Computed values

| Crystal | Symmetry | System | Method | Remark | Integrated spin magnetization in the atom's Voronoi volume [electrons] | Site-projected net spin of p character (PAW sphere) [electrons] | d-orbital spin population in the atom's PAW sphere [electrons] |
|---|---|---|---|---|---|---|---|
| o-hafnium oxide | Pca2_1, no. 29 | vacant oxygen site, charge -1, spin 1/2, on the O site with 4 Hf at a mean 2.18 Å, about C1 symmetry, nucleus: Hf with 6 O at 2.10 to 2.22 Å, 3.31 Å from the atom with the most spin | HSE06 | the electron may be partly the host's own | 0.171 | 0.003 | 0.116 |